Formula, Space group, Case, Theory, Quadrupole coupling eQVzz/h of ⁹¹Zr [MHz], Net spin on the atom (in its Voronoi cell) [electrons]
monoclinic zirconium dioxide, "P2₁/c, #14", "Ge_Zr–Oᵢ, charge +1, spin 1/2, about C1 symmetry, nucleus: Zr with 8 O at 2.07 to 2.83 Å, 2.21 Å from the atom with the most spin", DD-PBE0 on HSE06 geometries, 28.5, -0.001